Calculated properties

Ra7BaPt (I4mm, #107) | r2SCAN with the coupling to phonons | γ (r2SCAN) 15.83 mJ/(mol K²)
MgSnS3 (C2/m), temperature: 300 | Boltzmann equation in PET-MAD (on a structure that the potential relaxed and DFT didn't) | average lattice thermal conductivity at 300 K from the Boltzmann transport equation with a machine-learned potential 1.50 W m⁻¹ K⁻¹ | largest eigenvalue of the κ_l tensor at 300 K (MLIP + BTE) 2.30 W m⁻¹ K⁻¹ | smallest principal value of the MLIP-based BTE lattice thermal conductivity tensor at 300 K 0.70 W m⁻¹ K⁻¹ | max-to-min anisotropy ratio of the phonon thermal conductivity at 300 K from BTE calculations with a machine-learned force field 3.13 | mean lattice contribution to the thermal conductivity at 300 K with all elements monoisotopic (Boltzmann equation, machine-learnt potential) 1.50 W m⁻¹ K⁻¹ | avg. phonon linewidth/frequency (300 K, BTE, ML potential) 5.6 %
defect chalcopyrite ZnGa2Se4 | r2SCAN+rVV10 | Fröhlich polaron coupling constant α_e of conduction-band electrons 0.39 | large-polaron binding energy E_p (electrons) 11.7 meV | hole Fröhlich coupling constant α 0.78 | E_b of the large hole polaron 23.5 meV | mean longitudinal optical phonon energy ħω_LO 30 meV | static dielectric constant used in the polaron calculation 9.8
Mg2RhH7 (R-3m, #166) | r2SCAN | net magnetization 0.00 μ_B/atom